Calculated properties

An O atom (bonded to 2 In, 1 Ga and 1 Zn; 3.26 Å from the defect) at interstitial H (charge -1; as a hydroxyl; nearest metals Ga at 2.4 Å, In at 2.8 Å, In at 2.8 Å, Ga at 2.9 Å and Zn at 2.9 Å) in amorphous InGaZnO4 of low density (5.53 g/cm³) was studied in HSE06 on r2SCAN geometries (remark: such values missed their lab check; a learned potential made the glass; it may ionize in a larger cell; metals trap two of the electrons, and in HSE06 such forms are almost never as stable as charge +1; includes a lasting rearrangement of the glass), where its ¹⁷O NMR quadrupolar coupling parameter C_Q equals -2.11 MHz. An O atom (bonded to 1 In and 2 Ga at 1.82 to 2.20 Å) in amorphous InGaZnO_x (In/Ga/Zn molar ratio 10/1/1) (sample 1, generated by quenching, no defect introduced) was studied in r²SCAN (remark: such values missed their lab check; a learned potential made the glass), where its ¹⁷O NMR quadrupolar coupling parameter C_Q equals 4.62 MHz and its electric-field-gradient (EFG) asymmetry η equals 0.39. Within r2SCAN with semicore states, an O atom (bonded to 2 Ga and 2 Zn at 1.90 to 2.21 Å) in amorphous InGaZnO_x (In/Ga/Zn molar ratio 1/3/6) (sample 4, generated by quenching, no defect introduced) (remark: such values missed their lab check; a learned potential made the glass) is found to have a ¹⁷O NMR quadrupolar coupling parameter C_Q of 4.21 MHz. Within LAK on r2SCAN geometries, an O atom (bonded to 3 In and 1 Zn at 2.05 to 2.26 Å) in amorphous In-Ga-Zn oxide (In:Ga:Zn = 4:2:3) (defect-free, quenched sample 1) (remark: such values missed their lab check; a learned potential made the glass) is found to have a ¹⁷O NMR quadrupolar coupling parameter C_Q of -2.23 MHz.